DFT results

DFT-HSE06 gives substitutional nickel on the iridium site in hexagonal RuIr₃ [P6₃/mmc] (1/18 substitution) a density of states N(E) averaged over approximately EF ± 0.4 eV of 0.866 states/eV per atom. DFT-r2SCAN predicts that tetragonal NbPd [P4/mmm] has a formation energy from the elements of -0.31 eV/atom.